DFT results

## nickel monosilicide (NiSi) [Pmmn], (001) surface plane, 4.7 Å thick film
GGA-PBE results
remark: doubtful: it includes the strain energy of another functional's geometry
E<sub>surf</sub>: 1.65 J m⁻²